S-site As (site 2 of 2) in a sheet of Mo₂S₂SeTe (8.33% As doping) was studied in DFT (r2SCAN), where its geometric thickness (center to center of the outermost atoms) equals 3.641 angstrom, its average of the 3 shortest interatomic distances from the doping site equals 2.514 angstrom and its relative variation of the area per atom equals 1.048 %.
Si-site Ge (next to 1 Ir, 4 Ni and 4 Pd) in iridium palladium nickel silicide (IrPdNi₂Si₂) in No. 99 (1/8 substitution) was studied in DFT (r2SCAN), where its lattice constant a equals 3.505 angstrom, its unit-cell edge length c equals 6.077 angstrom, its average of the 9 shortest interatomic distances from the doping site equals 2.479 angstrom and its atomic volume change ΔΩ/Ω0 equals 0.895 %.
HfSSe in No. 11 was studied in HSEsol, where its calculated Eg^dir equals 1.420 eV and its median optical excitation energy equals 4.902 eV.
Within PET-OMat-S (machine-learned potential), a neutral Ca-on-Pb antisite in CaPb4S5 in I4/m (40-atom cell, from the pure elements) is found to have a formation energy of -3.1 eV.
The (001) surface of Ba2CoN2 in I4/mmm (12.7 Å film) was studied in DFT (LDA), where its work function Φ equals 1.6 eV.
Within EAM (force field), the (10-10) surface of TiTa2Mo6 in P-31m (13.3 Å film) is found to have a specific surface energy of 2.3 J m-2.
Within DFT (r2SCAN), the (10-11) face of lanthanum platinum aluminum silicide (La₂PtAl₆Si₄) in No. 166 (film 10.8 angstroms in thickness) is found to have a work function Φ of 3.5 eV.
scandium nickel phosphide (ScNi₈P₂) in No. 12 was studied in vdW-DF-cx, where its density of states within about 0.4 eV of the Fermi energy equals 0.836 states/eV per atom.
O-site H (3-fold site) in YSeO₃F in No. 14 (1/12 substitution) was studied in DFT (r2SCAN) (remark: doubtful: the result may have an error that comes from the set-up or the analysis), where its maximum local spin moment equals 0.187 Bohr magnetons.
Within DFT-PBEsol, a neutral B-site vacancy (6-fold site) in iridium boride (Ir₂B₃) in No. 194 (70-site supercell) is found to have a density of states within about 0.4 eV of the Fermi energy of 0.242 states/eV per atom.
Within hybrid DFT (HSE06), the (11-20) face of RuIr intermetallic in No. 187 (film 6.8 angstroms in thickness) is found to have a calculated energy gap of 0.0 eV.
Within hybrid DFT (HSE06), the (010) face of ScMo₅ intermetallic in No. 65 (film 9.6 angstroms in thickness) (remark: doubtful: it includes the strain energy of another functional's geometry) is found to have a specific surface energy of 4.5 J m-2.
Ta-site Pb in tantalum niobium indium selenide (Ta₂NbIn₂Se₆) in No. 5 (1/6 substitution) was studied in DFT-PBEsol, where its substitution energy equals 3.6 eV.
The (10-11) face of scandium iridium silicide (Sc₄Ir₂Si) in No. 166 (film 15.4 angstroms in thickness) was studied in DFT (r2SCAN), where its specific surface energy equals 1.7 J m-2.
Within DFT (LDA), neutral O at an interstitial site in Au₅Ag intermetallic in No. 38 (Ag-rich limit, 36-atom supercell) (remark: doubtful: it includes the strain energy of another functional's geometry) is found to have a formation energy of 0.1 eV.
Within DFT-PBEsol, SnGe₄C in No. 8 is found to have a transverse elastic wave velocity in the polycrystal of 2.925 km/s and a Debye temperature from elastic constants of 354.6 K.
Within MS0, a neutral H interstitial in Nb3Ru in Fm-3m (32-atom cell, from the pure elements) (remark: doubtful: it includes the strain energy of another functional's geometry) is found to have a formation energy of 0.1 eV.
A thin (10-10)-oriented layer of HfNbCSn (~8 Å thick) was studied in DFT-PBEsol, where its density of states within about 0.2 eV of the Fermi energy equals 0.716 states/eV per atom.
The (110) face of ZrIrNiAl intermetallic in No. 216 (film 4.4 angstroms in thickness) was studied in DFT-PBEsol, where its work function Φ equals 3.8 eV.
Within DFT (LDA), Sr2Pb4TeSe5 in C2/m (remark: doubtful: it includes the strain energy of another functional's geometry) is found to have an energy of mixing ΔE_mix (reference states: SrPb₂Te₃ and SrPb₂Se₃, both in space group P-3m1) of -2.642 meV/atom.
Within DFT (LDA), the (010) surface of Al2BAs3 in Imm2 (22.8 Å film) (remark: doubtful: it includes the strain energy of another functional's geometry) is found to have a specific surface energy of 1.2 J m-2.
Hf2ZrVN4 in R3m was studied in r2SCAN+SOC (remark: doubtful: it includes the strain energy of another functional's geometry), where its ΔHf equals -1.7 eV/atom.
Within DFT-PBEsol, Ti₆CN₂(001) surface in No. 136 (film 13.7 angstroms in thickness) is found to have a work function Φ of 3.1 eV.
Within PET-MAD-S 1.6 (machine-learned potential), the (100) face of hafnium silver germanide (HfAgGe₂) in No. 129 (film 5.8 angstroms in thickness) is found to have a specific surface energy of 1.7 J m-2.